Computed values

Zn4Hf4BiSb3 (I4mm) by PET-OMAD-S (machine-learned potential) -> formation energy -0.29 eV per atom
Zr2AgGa (P4/mmm) by r²SCAN -> formation energy -0.33 eV per atom
CaZrPt2Al (I-4m2) by r2SCAN+SOC (remark: doubtful: it includes the strain energy of another functional's geometry) -> formation energy -1.01 eV per atom
Sc3Zr (Pm-3m) by HSE -> formation energy 0.07 eV per atom
ordered Cd0.25Mg0.5Zn0.25Se0.25Te0.75 (Amm2) by HSE -> formation energy -0.85 eV per atom
Cu3InFe2S6 (C2) by GGA-PBEsol (remark: not the ground state) -> formation energy -0.36 eV per atom
Sc2Ta3TiFe6 (I4mm) by r2SCAN+rVV10 -> formation energy -0.06 eV per atom
BaCu2AlS4 (I-42m) by optB86b-vdW (remark: doubtful: it includes the strain energy of another functional's geometry) -> formation energy -1.10 eV per atom
ordered GaAs0.8P0.2 (Imm2) by SCAN+rVV10 -> formation energy -0.38 eV per atom
ordered Cd0.25Hg0.375Zn0.375S (P3m1) by optPBE-vdW -> formation energy -0.55 eV per atom
Pb2MgN6C6O6 (R-3) by LAK (remark: doubtful: it includes the strain energy of another functional's geometry) -> formation energy -0.99 eV per atom
BeMgCd2Se4 (P-42m) by AM05 -> formation energy -0.74 eV per atom